An O atom (bonded to 2 Ga and 1 Zn; 2.79 Å from the defect) at an O vacancy holding one H (charge -1; as H on metal; the missing O was bonded to 1 In, 1 Ga and 1 Zn; nearest metals Zn at 1.6 Å, Ga at 2.0 Å, In at 2.5 Å, Ga at 3.2 Å and Zn at 3.7 Å) in reduced-density amorphous InGaZnO4 (ρ = 4.75 g cm⁻³) was studied in DFT (r2SCAN) (remark: such values missed their lab check; a learned potential made the glass; metals trap two of the electrons, and in HSE06 such forms are almost never as stable as charge +1), where its quadrupole coupling C_Q of ¹⁷O equals 4.88 MHz and its field-gradient asymmetry η equals 0.59.